Simulation summary

[transition-state theory on RPBE with r2SCAN+rVV10's prefactor] a single Sn adatom at a close-packed step of Ag(100) (remark: the same calculation in r2SCAN+rVV10 missed its lab check on barriers; the prefactor is assumed, and may be tenfold off): rate constant k(25 °C) per path for descent of the step by the exchange mechanism = 9.9e+07 s⁻¹, rate constant k(100 °C) per path for descent of the step by the exchange mechanism = 7.5e+08 s⁻¹, rate constant k(250 °C) per path for descent of the step by the exchange mechanism = 7.4e+09 s⁻¹, rate constant k(400 °C) per path for descent of the step by the exchange mechanism = 2.7e+10 s⁻¹
[DD-PBE0 on HSE06 geometries] monoclinic HfO2 (space group P21/c), Al on Hf's site next to interstitial Cu, charge +1, spin 1/2, about C1 symmetry, nucleus: Hf with 7 O at 2.07 to 2.22 Å and 1 Cu at 2.69 Å, 2.69 Å from the atom with the most spin (remark: hardly checked against measurements for such a metal; the isotropic part lacks core polarization): ¹⁷⁷Hf Fermi contact hyperfine interaction = -4.05 MHz, dipolar ¹⁷⁷Hf hyperfine coupling constant T (A∥ = a_iso + 2T) = -0.21 MHz
[LAK on r2SCAN geometries] amorphous In-Ga-Zn-O (In:Ga:Zn = 1:1:2), O atom (bonded to 1 In and 1 Ga; to 2 In and 1 Ga without the defect; 1.67 Å from the defect) at interstitial H (charge -1; as a hydroxyl; nearest metals Ga at 2.3 Å, Zn at 2.4 Å, In at 3.0 Å, Ga at 3.1 Å and In at 3.1 Å) (remark: such values missed their lab check; a learned potential made the glass; it may ionize in a larger cell; metals trap two of the electrons, and in HSE06 such forms are almost never as stable as charge +1): ¹⁷O quadrupolar coupling constant C_Q = 4.16 MHz
[transition-state theory on rev-vdW-DF2//r2SCAN+rVV10] hydroxylated α-Al₂O₃(0001), with 15.3 bridging OH per nm², reaction O-H* + O-Mg(OH)* → (O)2Mg* + H2O (condensation; following O-H* + MgCp2 → O-Mg(C5H5)* + CpH and then O-Mg(C5H5)* + H2O → O-Mg(OH)* + CpH; the grafted Mg is bonded to one O and two OH of the surface), periodic cell with a 1.37 nm² cross section (remark: not checked against measurements; the products lie above the transition state): barrier-crossing rate constant at 100 °C expressed as log10(k/s⁻¹) = 9.9, barrier-crossing rate constant at 200 °C expressed as log10(k/s⁻¹) = 10.5, barrier-crossing rate constant at 300 °C expressed as log10(k/s⁻¹) = 10.9, barrier-crossing rate constant at 400 °C expressed as log10(k/s⁻¹) = 11.1
[PBEsol on r2SCAN+rVV10 geometries] a free-standing (111) film of 6 cation layers cut from monoclinic (P21/c) Hf0.5Zr0.5O2, Hf and Zr in alternate planes, bare, doped with 1 La for Hf and 1 interstitial H per 49 Å² cell, dopants in the outermost cation layer (remark: not checked against measurements): ΔE_sol (host + hexagonal La₂O₃ + H₂O → doped host + monoclinic HfO₂) = -1.755 eV per La, ΔE_vac(doped) − ΔE_vac(undoped) with ΔE_vac taken as dopant-side face minus far face = -0.96 eV
[HISS] diamond cubic silicon, C_Si–Pt_Si complex, N↑ − N↓ equivalent to 0 μB at q = 0 and 1 μB at q = -1 (remark: such values missed their lab check): vertical emission energy for radiative capture of an electron by the defect in charge state 0 = 0.18 eV, vertical photoionisation energy for electron release from charge state -1 = 0.43 eV, E_em^vert (h⁺ capture, initial q = -1) = 0.99 eV, vertical hole photoionization energy of the defect in charge state 0 = 1.24 eV
[harmonic transition-state theory on optB88-vdW//rev-vdW-DF2] the reaction (CH3)3CNH2* → CH3C(CH2)(CH3)NH2* + H* on Rh(111) precovered with 1.9 acac per nm², 1.57 nm² cell, acac: acetylacetonate (remark: the same calculation in rev-vdW-DF2 missed its lab check on clean surfaces' barriers; may be too fast, as any rise to the separated fragments isn't counted): base-10 logarithm of the forward reaction rate constant in s⁻¹ at 200 °C = 5.6, base-10 logarithm of the forward reaction rate constant in s⁻¹ at 300 °C = 6.8, base-10 logarithm of the forward reaction rate constant in s⁻¹ at 400 °C = 7.7
[r2SCAN] PtAl (space group P213), free-standing 0.73 nm thick (100) film, 6 atomic layers, both faces Al/Pt-terminated and cut 0.92 Å above the next Al/Pt layer, with 4.2 O atoms/nm² adsorbed in an ordered layer on the top face, 300 K, current along the more conductive in-plane <100> axis (remark: not checked against measurements): Sharvin conductance per width G_Sh/W at a Fermi-level offset of -0.2 eV = 2.95 G₀/nm, Sharvin conductance per width G_Sh/W at a Fermi-level offset of -0.1 eV = 2.97 G₀/nm, Sharvin conductance per width G_Sh/W at a Fermi-level offset of +0.1 eV = 2.67 G₀/nm, Sharvin conductance per width G_Sh/W at a Fermi-level offset of +0.2 eV = 1.75 G₀/nm
[r2SCAN-D4/SMD//B3LYP-D4] the aqueous cleavage of the Si-O bond of Si(OH)3-OPO(OH)2 (a cluster model of phosphosilicate glass) by H2F3⁻, 3 further explicit waters, etchant at 1 mol/L, associative path (remark: this method missed its lab check): Gibbs free energy of the product complex relative to the separated reactants at 25 °C = -50.6 kJ mol⁻¹
[r2SCAN] hexagonal lanthana, Ge_La defect, total spin moment of 1 μB in the 0 charge state and 0 μB in the -1 charge state, with a metastable structure in the 0 charge state (remark: one charge is never the lowest (negative U); the host also self-traps holes; such values missed their lab check): emission bandwidth at 0 K for hole capture by a center of charge -1 = 0.46 eV
[rev-vdW-DF2] a single Hf adatom on bare NiSi(010), in the setting Pnma, whose b is the shortest axis (remark: the same calculation in r2SCAN+rVV10 missed its lab check on metal adatoms; a lower site may have been missed; the adatom is metastable, as it's lower once it enters or rearranges the surface; the thin slab distorts; the surface is metastable, as it has a lower form): energy of adsorption from the free atom (negative for stable adsorption) = -6.828 eV
[G0W0@ωB97X-D3(BJ)//ωB97X-D3(BJ)] gaseous In(hfac), name: (hexafluoroacetylacetonato)indium: binding energy of occupied level 1, counted from the highest, with levels of like energy grouped = 9.8 eV
[HSE06 (partly with r2SCAN force constants) + T-matrix and Boltzmann transport] c-boron arsenide, Feᵢ defect, charge state +1, 3 unpaired electrons, free-carrier scattering neglected, defect concentration 1 × 10²⁰ cm⁻³ (remark: the same calculation in r2SCAN missed its lab check on dopants that give free carriers; leaves out scattering by the defect's spin or reorientation; rough, as its electronic state depends on the k-points): defect contribution to the mean phonon scattering rate at 1.5 THz = 0.39 ns⁻¹, defect contribution to the mean phonon scattering rate at 2 THz = 1.5 ns⁻¹, defect contribution to the mean phonon scattering rate at 3 THz = 14 ns⁻¹, defect contribution to the mean phonon scattering rate at 4 THz = 110 ns⁻¹, defect contribution to the mean phonon scattering rate at 6 THz = 88 ns⁻¹, defect contribution to the mean phonon scattering rate at 8 THz = 70 ns⁻¹
[r2SCAN+rVV10] TiN/Al₀.₆₇Sc₀.₃₃N/TiN stack in short circuit ((0001)-oriented wurtzite film, Ti-terminated (111) electrodes), 8 cation planes thick, ordered alloy with zigzag chains of the rarer cation, rock-salt TiN strained to fit the film, single domain, with Y in place of all the outermost cations at its top interface (remark: not checked against measurements; the electrode is strained by up to 5.6%; an interface reacted; carriers spilled into the film in r2SCAN+rVV10, so barriers and fields reflect a pinned band edge, not the interface): difference in electron barrier height averaged over both contacts (upward minus downward polarisation) = 0.32 eV, voltage on the top electrode that equalizes the depths of the two ferroelectric wells, to first order = -0.19 V
[r2SCAN-D4//ωB97X-D3(BJ)] exit-channel complex of the protolysis Pt(NH₂)F₅(g) + NH₃(g) → Pt(NH₂)₂F₄(g) + HF(g), multiplicity = 3 (remark: not checked against measurements; strong spin-orbit coupling is left out): H(298 K) − ΣH(free reactants, 298 K) = -154.1 kJ mol⁻¹
[harmonic transition-state theory on rev-vdW-DF2] reaction Ru(Me-amd)2(CO)2* → Ru(CH3NC(CH3)NCH2)(Me-amd)(CO)2* + H* on Ru(10-15) precovered with 1.8 Me-amd per nm², 1.69 nm² cell, Me-amd: N,N'-dimethylacetamidinate (remark: this method missed its lab check on clean surfaces' barriers; may be too fast, as any rise to the separated fragments isn't counted): base-10 logarithm of the forward reaction rate constant in s⁻¹ at 200 °C = 7.5, base-10 logarithm of the forward reaction rate constant in s⁻¹ at 300 °C = 8.5, base-10 logarithm of the forward reaction rate constant in s⁻¹ at 400 °C = 9.2, log10 of the reactive sticking coefficient at 300 °C, neglecting site blocking by the layer = 0.0
[rev-vdW-DF2] low-cristobalite SiO₂(101) (single-silanol coverage: 4.9 nm⁻²), band of the O-H stretch of weakly hydrogen-bonded OH bonded to Si (the lower in wavenumber of 2 such; one mode per cell) at the reacting site after the step O-Ru(C5H5)* + H2O + H2O → O-Ru(OH)* + CpH + H2O (earlier: RuCp2 binds at O-H and loses Cp as CpH), lateral cell size 1.6 nm² (remark: not checked against measurements; the product may have lower forms): out-of-plane IR intensity per cell = 0.3 km/mol
[r2SCAN] amorphous InGaO_x (In/Ga = 3/1), O atom (bonded to 1 In and 2 Ga; 2.48 Å from the defect) at an O vacancy holding one H (charge -1; as H on metal; the missing O was bonded to 3 In and 1 Ga; nearest metals In at 1.9 Å, In at 2.0 Å, Ga at 2.1 Å, In at 2.7 Å and Ga at 3.7 Å) (remark: not checked against measurements; a learned potential made the glass; it may ionize in a larger cell; metals trap two of the electrons, and in HSE06 such forms are almost never as stable as charge +1; without the cell's charged background, about 0.2 eV higher per unit of positive charge; with the core hole its sign may differ): initial-state O 1s core-level binding energy shift relative to the O average in the defect-free film = -0.46 eV, initial-state contribution to the O 1s binding energy shift, referenced to the same atom with no defect present = 0.09 eV
[HSE06 + transition-state theory with a kT/h prefactor] N(Ga)2(Al) dangling-bond defect near the interfaces of Si₃N₄ with the polar faces of Al₀.₂₅Ga₀.₇₅N, 0.8 Å into the Al0.25Ga0.75N from interface 2, the N face, (000-1), of Al0.25Ga0.75N against Si3N4, total charge 0, reaction: N-H + H′2 → N-H′ + HH′ (remark: one path at one site in one model; more than one step, with one saddle converged; not checked against measurements): lg(k_f/s⁻¹), ZPE-corrected, at 125 °C = -9.4, lg(k_f/s⁻¹), ZPE-corrected, at 400 °C = -0.1, decadic logarithm of the ZPVE-corrected rate constant of the reverse reaction in s⁻¹ at 125 °C = -9.4, decadic logarithm of the ZPVE-corrected rate constant of the reverse reaction in s⁻¹ at 400 °C = -0.1
[DD-r2SCAN] monoclinic gallium(III) oxide, P_O defect, O sublattice position coordinated by 3 Ga atoms, mean separation 1.91 Å, total spin magnetization 0 μB (charge state +1), 1 μB (charge state 0), metastable state of the +1 defect (remark: one charge is never the lowest (negative U)): (1+/0) donor level above the valence band = 3.69 eV, (1+/0) donor level below the conduction band = 1.85 eV
[harmonic transition-state theory on rev-vdW-DF2] splitting of SiF₂CH₃* into CH₃* + SiF₂* on the mixed cobalt/silicon-terminated CoSi₂(110) surface (remark: this method missed its lab check on barriers): base-10 logarithm of the forward reaction rate constant in s⁻¹ at 200 °C = 3.6, base-10 logarithm of the forward reaction rate constant in s⁻¹ at 300 °C = 5.1, base-10 logarithm of the forward reaction rate constant in s⁻¹ at 400 °C = 6.1, lg(k_rev/s⁻¹) at 300 °C, site-normalised, unit coverages = 7.5
[HSE06] an O vacancy with added N near the interface of amorphous Al2O3 on amorphous In3GaZn2O8, 2.6 Å into the amorphous In3GaZn2O8 from interface 1 (remark: one site in one model; the defect moves or rebonds away from this site): net spin moment, q = +4 = 1 Bohr magnetons, closest-neighbor bond length of the N atom, to O, charge state +4 = 1.320 angstrom, Q(N) from IAO analysis, charge state +4 = 0.11 e, Hirshfeld spin moment of the N atom carrying the most spin, charge state +4 = 0.46 Bohr magnetons
[r2SCAN] amorphous InZnO_x (In/Zn = 1/2), metal atom (of those within 4 Å) whose 1s level changes most at an O vacancy (charge +2) (remark: such values missed their lab check; a learned potential made the glass; some sites include a lasting rearrangement of the glass): ⁶⁷Zn nuclear quadrupole coupling constant C_Q (mean absolute value, 22 sites with Zn in that position) = 44.8 MHz, ⁶⁷Zn C_Q magnitude (min of 22 Zn sites) = 11.9 MHz, largest absolute ⁶⁷Zn quadrupole coupling constant C_Q among 22 sites occupied by Zn = 55.5 MHz, 1σ dispersion in the magnitude of C_Q (e²qQ/h) for ⁶⁷Zn over 22 zinc sites = 12.4 MHz, mean abs(C_Q) of ⁶⁷Zn over 15 sites coordinated by 3 O = 51.1 MHz, mean abs(C_Q) of ⁶⁷Zn over 7 sites coordinated by 4 O = 31.5 MHz
[HSE06] antiferrodistortive STO, Ir_Ti defect, charge +1, spin 1, about C1 symmetry, nucleus: O with 1 Ir at 1.89 Å, 1 Ti at 2.11 Å and 3 Sr at 2.68 to 2.79 Å, 1.89 Å from the atom with the most spin (remark: some of the distortion may be the host's own): isotropic ¹⁷O HFCC = -9.63 MHz, anisotropic part b of the ¹⁷O hyperfine interaction (A∥ = a_iso + 2b) = 10.8 MHz, e²qQ/h for ¹⁷O = -4.09 MHz, quadrupole asymmetry parameter = 0.02, spin-up minus spin-down electron count in the atom's Voronoi cell = 0.257 electrons, s contribution to the site's PAW-sphere spin magnetisation = 0.004 electrons